Calculated properties

Within r²SCAN+U+rVV10, CrSn2O6 [P-31m] is found to have a heat of formation of -1.79 eV per atom.

Within r2SCAN meta-GGA, SrCuMn2O5 [Pnma] is found to have a heat of formation of -2.05 eV per atom.